Calculated properties

HSE06 hybrid DFT predicts that HfSnZr2S8 [P2/m] has a calculated band gap Eg of 0.8 eV. rVV10 gives a (101)-oriented CoNiSi4 surface [P4/mmm] (film 12.3 angstroms in thickness) an electron work function of 5.0 eV.